Simulation summary

Within r2SCAN+U, Ti3V2Sb(PO4)6 (R3, No. 146) is found to have a field gradient Vzz (Sb) of -2.82 ×10²¹ V/m², a field gradient's asymmetry (Sb) of 0.00, a quadrupole coupling size (Sb) of 37.0 MHz and a highest NQR line (Sb) of 11.1 MHz.